We ran r2SCAN with semicore states on an O atom (bonded to 2 Ga and 1 Zn at 1.82 to 1.99 Å) in a-Ga-Zn-O (cation ratio Ga:Zn = 2:1) (defect-free, quenched sample 2) (remark: such values missed their lab check; a learned potential made the glass) and found that its quadrupole coupling C_Q of ¹⁷O is 6.27 MHz.
We ran r²SCAN on an O atom (of a hydroxyl; neighbours In at 2.19 Å (which has 6 O), In at 2.21 Å (5 O), In at 2.30 Å (5 O); H at 0.971 Å; 0.97 Å from the defect) at an O vacancy holding two H (charge +2; as one H on metal and a hydroxyl; the missing O was bonded to 2 Ga and 1 Zn; nearest metals Ga at 2.0 Å, Zn at 2.1 Å, Ga at 2.5 Å, Ga at 3.1 Å and In at 3.4 Å) in amorphous InGaZnO₄ (remark: such values missed their lab check; a learned potential made the glass) and found that its quadrupole coupling C_Q of ¹⁷O is -5.65 MHz and its field-gradient asymmetry η is 0.37.
When an O atom (bonded to 2 In and 2 Zn; 2.98 Å from the defect) at interstitial H (charge -1; as H on metal; nearest metals Zn at 1.6 Å, In at 2.1 Å, Zn at 2.6 Å, Zn at 2.7 Å and Zn at 3.1 Å) in amorphous In-Ga-Zn oxide (In:Ga:Zn = 3:1:2) is calculated with HSE06 on r2SCAN geometries (remark: such values missed their lab check; a learned potential made the glass; usually not the lowest form at this charge), the quadrupole coupling C_Q of ¹⁷O is 3.22 MHz.
When an O atom (of a hydroxyl; neighbours In at 2.14 Å (which has 4 O), In at 2.25 Å (6 O), In at 2.40 Å (6 O); H at 0.990 Å; 0.99 Å from the defect) at interstitial H (charge +1; as a hydroxyl; nearest metals In at 2.6 Å, In at 2.7 Å, In at 2.8 Å, Ga at 2.8 Å and In at 3.0 Å) in amorphous In-Ga-Zn oxide (In:Ga:Zn = 3:1:1) is calculated with HSE06 on r2SCAN geometries (remark: such values missed their lab check; a learned potential made the glass), the quadrupole coupling C_Q of ¹⁷O is -4.66 MHz and the field-gradient asymmetry η is 0.38.
We ran HSE06 on r2SCAN geometries on an O atom (neighbours Ga at 1.86 Å (which has 3 O), Ga at 1.94 Å (5 O), In at 2.07 Å (7 O); 3.32 Å from the defect) at an O vacancy (charge 0; the missing O was bonded to 1 In and 2 Ga; nearest metals Ga at 1.6 Å, In at 1.6 Å, Ga at 2.7 Å, Ga at 3.0 Å and In at 3.2 Å) in amorphous In-Ga oxide (In:Ga = 1:1) (remark: such values missed their lab check; a learned potential made the glass) and found that its quadrupole coupling C_Q of ¹⁷O is 5.72 MHz and its field-gradient asymmetry η is 0.48.
We ran HSE06 on r2SCAN geometries on an O atom (bonded to 3 In; 3.18 Å from the defect) at interstitial H (charge +1; as a hydroxyl; nearest metals Zn at 2.3 Å, In at 2.6 Å, In at 2.6 Å, Zn at 2.6 Å and In at 2.9 Å) in a-In-Zn-O (cation ratio In:Zn = 2:1) (remark: such values missed their lab check; a learned potential made the glass) and found that its quadrupole coupling C_Q of ¹⁷O is 5.01 MHz.
We ran LAK on r2SCAN geometries on an O atom (bonded to 2 In and 1 Ga at 1.80 to 2.19 Å) in a-In-Ga-O (cation ratio In:Ga = 2:1) (defect-free, quenched sample 1) (remark: such values missed their lab check; a learned potential made the glass) and found that its quadrupole coupling C_Q of ¹⁷O is 4.63 MHz.
We ran HSE06 on r2SCAN geometries on an O atom (bonded to 2 In and 2 Ga; to 3 In and 1 Ga without the defect; 3.23 Å from the defect) at interstitial H (charge -1; as a hydroxyl; nearest metals Ga at 2.4 Å, Zn at 2.6 Å, Ga at 2.6 Å, Ga at 2.6 Å and In at 2.9 Å) in amorphous In-Ga-Zn oxide (In:Ga:Zn = 2:1:1) (remark: such values missed their lab check; a learned potential made the glass; the structure isn't a minimum in HSE06; metals trap two of the electrons, and in HSE06 such forms are almost never as stable as charge +1; includes a lasting rearrangement of the glass) and found that its quadrupole coupling C_Q of ¹⁷O is -3.15 MHz.
When an O atom (bonded to 2 In and 2 Zn; 3.77 Å from the defect) at interstitial H (charge +1; as a hydroxyl; nearest metals Zn at 2.4 Å, Zn at 2.4 Å, Zn at 2.4 Å, In at 2.5 Å and In at 2.7 Å) in amorphous In-Zn oxide (In:Zn = 1:3) is calculated with LAK on r2SCAN geometries (remark: such values missed their lab check; a learned potential made the glass), the quadrupole coupling C_Q of ¹⁷O is -2.19 MHz.
When an O atom (neighbours Zn at 1.91 Å (which has 4 O), Ga at 2.00 Å (5 O), Zn at 2.06 Å (5 O), In at 2.18 Å (5 O); 2.69 Å from the defect) at interstitial H (charge -1; as H on metal; nearest metals In at 1.9 Å, In at 1.9 Å, Zn at 3.0 Å, Ga at 3.3 Å and In at 3.4 Å) in amorphous phase of In-Ga-Zn-O with 2:2:1 cation stoichiometry is calculated with HSE06 on r2SCAN geometries (remark: such values missed their lab check; a learned potential made the glass; usually not the lowest form at this charge), the quadrupole coupling C_Q of ¹⁷O is 2.22 MHz and the field-gradient asymmetry η is 0.41.
When an O atom (bonded to 1 In and 3 Zn; 2.89 Å from the defect) at an O vacancy holding two H (charge +2; as one H on metal and a hydroxyl; the missing O was bonded to 3 In and 1 Zn; nearest metals In at 2.0 Å, Zn at 2.1 Å, In at 2.3 Å, In at 2.7 Å and Ga at 3.1 Å) in amorphous phase of In-Ga-Zn-O with 4:2:3 cation stoichiometry is calculated with r²SCAN (remark: such values missed their lab check; a learned potential made the glass), the quadrupole coupling C_Q of ¹⁷O is 2.20 MHz and the field-gradient asymmetry η is 0.66.
We ran LAK on r2SCAN geometries on an O atom (bonded to 4 In at 2.05 to 2.30 Å) in amorphous In₂O₃ (defect-free, quenched sample 1) (remark: such values missed their lab check; a learned potential made the glass) and found that its quadrupole coupling C_Q of ¹⁷O is 2.07 MHz.